Simulation summary

crystal; functional; result
the gas-phase reaction SnH3(OH) → SnH2(OH) + H; ωB97M-V//PBE0-D3(BJ); "bond dissociation energy at 298 K (as an enthalpy) 309.6 kJ/mol; reaction Gibbs free energy at 298 K and 1 bar 275 kJ/mol; reaction Gibbs free energy at 500 K and 1 bar 250 kJ/mol; reaction Gibbs free energy at 700 K and 1 bar 225 kJ/mol"
gas-phase reaction Ti(MeCp)I3 → Ti(MeCp)I2 + I; CCSD(T)//PBE0-D3(BJ); bond dissociation energy at 298 K (as an enthalpy) 232.1 kJ/mol